Compound, Method, Remark, Result
"R-3m Sr3P2O8(01-12) on R-3c LaAlO3(10-14), fit 3", r²SCAN+rVV10 with HSE06 band edges, -, valence band offset E_v(Sr₃P₂O₈) − E_v(LaAlO₃) -0.326 eV; conduction band offset E_c(Sr₃P₂O₈) − E_c(LaAlO₃) 1.97 eV
cubic K₂Se(111)/trigonal TiS₂(0001) interface, r²SCAN+rVV10 with HSE06 band edges, -, valence band offset E_v(K₂Se) − E_v(TiS₂) -0.0776 eV; conduction band offset E_c(K₂Se) − E_c(TiS₂) 2.27 eV
cubic SrF₂(111)/monoclinic Gd₃BiO₃(201̄) interface, r²SCAN+rVV10 with HSE06 band edges, 4f levels left out, valence band offset E_v(SrF₂) − E_v(Gd₃BiO₃) -8.70 eV; conduction band offset E_c(SrF₂) − E_c(Gd₃BiO₃) -0.246 eV
t-HfO₂(100)/hexagonal AlN(112̄0) interface, r²SCAN+rVV10 with HSE06 band edges, -, valence band offset E_v(HfO₂) − E_v(AlN) -1.63 eV; conduction band offset E_c(HfO₂) − E_c(AlN) -0.973 eV
"rhombohedral InSe(0001)/cubic BeSe(111)A interface, coincidence cell 2", r²SCAN+rVV10 with HSE06 band edges, -, valence band offset E_v(InSe) − E_v(BeSe) -0.152 eV; conduction band offset E_c(InSe) − E_c(BeSe) -2.36 eV
orthorhombic In₄Se₃(010)/defect chalcopyrite ZnAl₂Te₄(100) interface, r²SCAN+rVV10 with HSE06 band edges, -, valence band offset E_v(In₄Se₃) − E_v(ZnAl₂Te₄) 2.10 eV; conduction band offset E_c(In₄Se₃) − E_c(ZnAl₂Te₄) 0.524 eV
F-43m ZnSe(110) on R-3m NaTlO2(10-14), r²SCAN+rVV10 with HSE06 band edges, -, valence band offset E_v(ZnSe) − E_v(NaTlO₂) 1.78 eV; conduction band offset E_c(ZnSe) − E_c(NaTlO₂) 2.29 eV
orthorhombic BeSiN₂(010)/cubic ZrO₂(110) interface, r²SCAN+rVV10 with HSE06 band edges, -, valence band offset E_v(BeSiN₂) − E_v(ZrO₂) 1.19 eV; conduction band offset E_c(BeSiN₂) − E_c(ZrO₂) 2.69 eV